Computed values

DFT-r2SCAN gives Mn2Al5 (C2/m) a plasma frequency of 3.12 eV, a rms Fermi velocity of 3.83 ×10⁵ m/s, a resistivity times mean free path of 20.7 ×10⁻¹⁶ Ω m², a lowest plasma frequency of 2.77 eV, a highest plasma frequency of 3.35 eV and a resistivity times mean free path along best axis of 18.1 ×10⁻¹⁶ Ω m².
DFT-r2SCAN predicts that ScHf7Zr2 (No. 65) has a plasma frequency of 2.97 eV, a rms Fermi velocity of 3.04 ×10⁵ m/s, a resistivity times mean free path of 18.1 ×10⁻¹⁶ Ω m², a lowest plasma frequency of 2.95 eV, a highest plasma frequency of 2.99 eV and a resistivity times mean free path along best axis of 17.0 ×10⁻¹⁶ Ω m².
DFT-r2SCAN gives Ho5Co4Si14 (No. 14) a plasma frequency of 1.90 eV, a rms Fermi velocity of 2.74 ×10⁵ m/s, a resistivity times mean free path of 41.6 ×10⁻¹⁶ Ω m², a lowest plasma frequency of 0.94 eV, a highest plasma frequency of 2.25 eV and a resistivity times mean free path along best axis of 28.3 ×10⁻¹⁶ Ω m².
r2SCAN+rVV10 gives BiCrS2 (No. 11) a plasma frequency of 4.84 eV, a rms Fermi velocity of 12.3 ×10⁵ m/s, a resistivity times mean free path of 26.1 ×10⁻¹⁶ Ω m², a lowest plasma frequency of 0.98 eV, a highest plasma frequency of 5.99 eV and a resistivity times mean free path along best axis of 16.8 ×10⁻¹⁶ Ω m².